DFT results

Calculations on electron-impact cracking of WCl<sub>5</sub>(NH<sub>2</sub>) gas to WCl<sub>5</sub>⁺ + NH<sub>2</sub> + 2e⁻ with PBE0-D3(BJ)//ωB97X-D3(BJ) (remark: not checked against measurements) yield a thermochemical threshold energy at 0 K of 10.80 eV.
With B2GP-PLYP-D3(BJ)//ωB97X-D3(BJ), we obtain for the gas-phase dissociative ionization e⁻ + PbF → Pb + F⁺ + 2 e⁻ (remark: not checked against measurements; an atom's spin-orbit lowering may be too small) a thermochemical threshold energy at 0 K of 21.48 eV.
With r²SCAN-D4//ωB97X-D3(BJ), we obtain for the gas-phase dissociative electron attachment e⁻ + ZnMe2(py) → ZnMe(py) + CH3⁻ (py: pyridine) (remark: not checked against measurements) a thermochemical threshold energy at 0 K of 2.83 eV.
With PBE0-D3(BJ)//ωB97X-D3(BJ), we obtain for dissociative ionization of gaseous CFCl into CCl + F⁺ + 2 e⁻ by electron impact a thermochemical threshold energy at 0 K of 22.32 eV.
Calculations on dissociative ionization of gaseous Sn(SiCl<sub>3</sub>)Cl<sub>3</sub> into Sn(SiCl<sub>3</sub>)Cl<sub>2</sub> + Cl⁺ + 2 e⁻ by electron impact with r²SCAN-D4//ωB97X-D3(BJ) (remark: not checked against measurements) yield a thermochemical threshold energy at 0 K of 16.58 eV.
Calculations on the gas-phase dissociative ionization e⁻ + MoCp2(OH)2 → MoCp(OH)2⁺ + Cp + 2 e⁻ with PBE0-D3(BJ)//ωB97X-D3(BJ) (remark: not checked against measurements; a ground state's spin is unsure) yield a thermochemical threshold energy at 0 K of 8.65 eV.
With PBE0-D3(BJ)//ωB97X-D3(BJ), we obtain for the gas-phase ion-pair formation e⁻ + SiH3(OEt) → SiH2(OEt)⁺ + H⁻ + e⁻ (remark: not checked against measurements) a thermochemical threshold energy at 0 K of 10.12 eV.
Calculations on the gas-phase dissociative ionization e⁻ + Ti(NEtMe)4 → Ti(NEtMe)3⁺ (rearranged) + NEtMe + 2 e⁻ with PBE0-D3(BJ)//ωB97X-D3(BJ) (remark: not checked against measurements) yield a thermochemical threshold energy at 0 K of 8.46 eV.
Calculations on the gas-phase ion-pair formation e⁻ + MoOClBr → MoClBr⁺ + O⁻ + e⁻ with CCSD(T)//ωB97X-D3(BJ) (remark: not checked against measurements; some of this molecule's thresholds have a large triples correction) yield a thermochemical threshold energy at 0 K of 13.91 eV.
Calculations on electron-impact cracking of Te(SiH<sub>3</sub>)Cl gas to TeCl⁺ + SiH<sub>3</sub> + 2e⁻ with B2GP-PLYP-D3(BJ)//ωB97X-D3(BJ) (remark: not checked against measurements) yield a thermochemical threshold energy at 0 K of 11.33 eV.
With PBE0-D3(BJ)//ωB97X-D3(BJ), we obtain for Ta–F bond scission on electron attachment to gas-phase TaF giving Ta⁻ and neutral F (remark: not checked against measurements; includes a large, rough spin-orbit shift; an atom's spin-orbit lowering may be too small) a thermochemical threshold energy at 0 K of 5.74 eV.
With r²SCAN-D4//ωB97X-D3(BJ), we obtain for the gas-phase ion-pair formation e⁻ + ZnMe(OtBu) → ZnMe⁻ + OtBu⁺ (rearranged) + e⁻ (remark: not checked against measurements) a thermochemical threshold energy at 0 K of 8.88 eV.